Computed values

1. regular Hf atom (as a self-trapping site) near the interface of amorphous HfO2 on amorphous SiO2, 0.9 Å into the amorphous HfO2 from interface 2, at a site bonded to 5 O, Fermi level at the VBM of amorphous HfO2: HISS (remark: one site in one model; not checked against measurements) formation energy from the neutral site as built (charge 0) 0.00 eV
2. SiHCl3/Al(111), clean surface, adsorbed without dissociation, 0.91/nm²: r2SCAN+rVV10 (remark: partly dissociated, with a bond stretched by over 18%; at best metastable, as a reacted form is lower in r2SCAN+rVV10) work function change on adsorption 0.62 eV
3. α-cristobalite SiO2(101) at a hydroxyl coverage of 4.9 nm⁻² (one OH per silanol Si), reaction O-SiH3* + OH → O-SiH2(OH)* + H (ligand's substitution by a radical; following O-H* + SiH3(NiPr2) → O-SiH3* + HNiPr2; the grafted Si is bonded to one O of the surface), slab area 1.63 nm² per cell: r2SCAN+rVV10 zero-point correction to the reaction energy (from the separated reactants to the separated products) -0.03 eV
4. zinc-blende AlP in #216, interstitial Mg, q = +2: PBEsol (partly with r2SCAN force constants) + T-matrix (remark: not checked against measurements; the defect's scattering is probably a little low; a charged defect's resonance can depend on the cell's size) lowest resonant phonon-scattering frequency (sharp or broad, from the scattering phase shifts) 5.9 THz